Calculated properties

When monoclinic ZrHfCa2Sb4 (space group P2/m, No. 10) is calculated with PET-MAD-S 1.6 (machine-learned potential), the shear modulus (Hill average) is 31.59 GPa, the Young's modulus (Hill average) is 79.91 GPa, the Poisson's ratio (Hill average) is 0.265, the longitudinal speed of sound in a polycrystal is 3.985 km/s, the transverse speed of sound in a polycrystal is 2.254 km/s and the elastic Debye temperature is 246.0 K.
When tetragonal Al2Co3Fe3V4 (space group I4/mmm, No. 139) is calculated with PBEsol, the calculated band gap is 0.00 eV.